First-principles data

When SrIrZn (space group Imma, #74) is calculated with PET-OMat-S (machine-learned potential), the bulk modulus is 85 GPa. We ran HSE06 hybrid DFT on CrPdFe4 (space group F-43m) and found that its formation energy is 0.13 eV/atom. We ran DFT (PBEsol) on Ra2YAsO6 (space group Fm-3m, #225) and found that its static dielectric constant is 20.3. When SnGe3 (space group R3m) (+0.5% biaxial strain in the (0001) plane) is calculated with PET-OMAD-S (machine-learned potential), the energy relative to the unstrained cell is 0.435 meV/atom and the mean in-plane stress, positive in tension is 0.542 GPa. When ZrAl3-type Pd3In (under uniaxial strain of +2% in the [001] direction) is calculated with PET-OMat-S (machine-learned potential), the volume is 16.5 Å³/atom. When CrB-type TaB ([100]–[010] shear strain: +4.5%) is calculated with HSE03, the lowest optical phonon at the zone centre (negative if imaginary) is 165.1 cm⁻¹. When Hf2PtS6 (space group P-3m1, #164) is calculated with optB88-vdW, the lowest optical phonon at the zone centre (negative if imaginary) is 21.90 cm⁻¹. We ran r2SCAN meta-GGA on MnAu2 (space group I4/mmm) (on the lattice of TiAu2) and found that its density of states within about 0.2 eV of the Fermi level is 0.339 states/eV per atom, its mean Fermi velocity is 8.364 10⁵ m/s, its spin polarisation near the Fermi level is -17.80 % and its largest spin moment on one atom is 4.238 μB. Experimentally, unstrained MnAu2 (tetragonal, I4/mmm) has an ordered moment of 3.04 μB (for Mn, 290 K). We ran LDA (VWN) on ScCoPdIn (space group F-43m) and found that its density of states within about 0.2 eV of the Fermi level is 0.742 states/eV per atom, its mean Fermi velocity is 3.743 10⁵ m/s, its spin polarisation near the Fermi level is -7.79 % and its largest spin moment on one atom is 0.526 μB. When AgCr4NiSe8 (space group F-43m, #216) is calculated with PET-OMat-S (machine-learned potential), the formation energy is -0.43 eV/atom. When Ti3Mo5 (space group Fmmm) is calculated with DFT (PBEsol), the volume is 15.3 Å³/atom. We ran DFT (PBEsol) on W3Hg (space group Pm-3n, #223) (in the unit cell of Ta3Hg) and found that its mean distance to the nearest neighbour is 2.694 Å and its mean distance from the W site to its 14 nearest neighbours is 3.041 Å. When YTaC2 (space group R-3m, #166) is calculated with HSE06 hybrid DFT, the volume is 13.0 Å³/atom. When AgFeS2 (space group I-4, #82) is calculated with DFT (PBEsol), the lowest optical phonon at the zone centre (negative if imaginary) is 38.20 cm⁻¹. When Ca2Sc2O5 (space group C2/m, #12) is calculated with DFT (PBEsol), the lowest optical phonon at the zone centre (negative if imaginary) is 152.6 cm⁻¹, the mean electronic relative permittivity is 4.264 and the long-wavelength refractive index (mean over directions) is 2.065. When Ti2N (space group Pmmn, #59) (in the unit cell of Mo2N) is calculated with DFT-LDA, the density of states within about 0.2 eV of the Fermi level is 0.882 states/eV per atom. When In2GaAs2P (space group Cm, #8) is calculated with r2SCAN meta-GGA, the mean electron effective mass is 0.04 m_e. We ran r²SCAN+SOC on LaFeF6 (space group Fm-3m) (-1.6% biaxial strain in the (110) plane) and found that its largest spin moment on one atom is 4.297 μB and its largest orbital moment on one atom, in size is 0.008 μB. We ran WC on LuCoH6 (space group R-3m) (+1.5% biaxial strain in the (0001) plane) and found that its calculated band gap is 1.15 eV. We ran PET-OMat-S (machine-learned potential) on Ge3Sn3S4Se2 (space group P3m1, #156) and found that its volume is 24.1 Å³/atom. When Zn3Al (space group C2/m, #12) (+2% equibiaxial strain in (010)) is calculated with DFT (PBEsol) (remark: doubtful: the k-mesh, or the interpolation on it, may be too coarse), the volume is 14.9 Å³/atom. When Ta3Mo (space group Fm-3m, #225) is calculated with HSEsol, the calculated band gap is 0.00 eV. When Li3BrICl (space group Cc, #9) is calculated with DFT (PBEsol), the volume is 25.1 Å³/atom. We ran r2SCAN meta-GGA on BaAu2Si2 (space group I4/mmm, #139) and found that its volume is 21.3 Å³/atom. We ran PET-MAD-S 1.6 (machine-learned potential) on Ga5PAs4 (space group Imm2, #44) and found that its bulk modulus is 65 GPa. We ran HLE17 on In2Se5S (space group P1, #1) and found that its mean electron effective mass is 0.40 m_e. We ran PET-OMAD-S (machine-learned potential) on HgAlInSe4 (space group I-4, #82) and found that its bulk modulus is 31 GPa. We ran DFT (PBEsol) on In2AlSb3 (space group I-4m2, #119) and found that its bulk modulus is 46 GPa. We ran r2SCAN meta-GGA on LiSr2PO (space group P4/mmm) and found that its volume is 20.5 Å³/atom. When HfPdCuIn (space group F-43m, #216) is calculated with r²SCAN-L, the density of states within about 0.2 eV of the Fermi level is 0.391 states/eV per atom and the mean Fermi velocity is 5.213 10⁵ m/s. When PtSe2 (space group Fd-3m) is calculated with DFT-LDA, the calculated band gap is 0.65 eV. As measured, PtSe2 (1T, P-3m1) has a band gap of 0.62 eV (film, bilayer, scanning tunneling spectroscopy). When InGa3AlP5 (space group R3m, #160) is calculated with r2SCAN meta-GGA, the hole mass (harmonic mean over directions) is 0.316 m_e.